DFT results

1. trivanadium tetrasulfide (V3S4) in C2/m: r2SCAN modulus of elasticity in shear 64 GPa, tensile modulus 154 GPa
2. Ti2N in P4/nmm: r2SCAN modulus of elasticity in shear 118 GPa, tensile modulus 296 GPa
3. CuGaTeS in Cc: r²SCAN+rVV10 modulus of elasticity in shear 33 GPa, tensile modulus 86 GPa
4. Zr4Al2S in C2/m: r²SCAN+rVV10 modulus of elasticity in shear 58 GPa, tensile modulus 150 GPa
5. Ti4Al2CO in P-3m1: r2SCAN modulus of elasticity in shear 111 GPa, tensile modulus 268 GPa
6. α-sodium aluminate: r2SCAN modulus of elasticity in shear 107 GPa, tensile modulus 260 GPa
7. Ag3In2 in P-3m1: r2SCAN modulus of elasticity in shear 22 GPa, tensile modulus 59 GPa
8. Ca3PtZn2 in Pnma: r2SCAN modulus of elasticity in shear 17 GPa, tensile modulus 46 GPa
9. Mg3MoN4 in Pmn2_1: r2SCAN modulus of elasticity in shear 60 GPa, tensile modulus 155 GPa
10. Gd2W2O9 in P21/c: r2SCAN modulus of elasticity in shear 59 GPa, tensile modulus 153 GPa
11. Li6Au in Cmcm: PBEsol modulus of elasticity in shear 9 GPa, tensile modulus 25 GPa
12. Zn3In2Te6 in R3: r2SCAN modulus of elasticity in shear 19 GPa, tensile modulus 48 GPa
13. Sc3CdN in Pm-3m: r2SCAN modulus of elasticity in shear 88 GPa, tensile modulus 209 GPa
14. Pd2Au7 in P-31m: r2SCAN modulus of elasticity in shear 29 GPa, tensile modulus 82 GPa
15. RaCu(AsO4)F in P2_12_12_1: r²SCAN+U modulus of elasticity in shear 34 GPa, tensile modulus 89 GPa
16. V2SiC in P6_3/mmc: r2SCAN modulus of elasticity in shear 130 GPa, tensile modulus 326 GPa